Calculated properties

Within r²SCAN, Ta grain-boundary diffusion in fcc Ir along the Σ5 (210)[001] symmetric tilt boundary (remark: this method missed its lab check) is found to have a ΔE$_{seg}$ (reference: most stable solute site in bulk Ir, negative = segregation favored) of -0.17 eV.